First-principles data

W substituting for Hf near the interface of amorphous HfO2 on single-layer WS2 (at a depth of 2.2 Å in amorphous HfO2 from interface 1, 7-fold coordinated by O) was studied in HSE06+D3(BJ) (remark: one site in one model; a metastable level; the defect moves or rebonds away from this site; this method missed its lab check; includes rebonding), where its vertical trap level above EV of monolayer WS2 for charge -1 to 0 equals 0.49 eV, its relaxation energy after the vertical transition from charge -1 to 0 equals 1.47 eV and its ΔQ between the relaxed geometries of charge states 0 and -1 equals 8.5 amu^½ Å.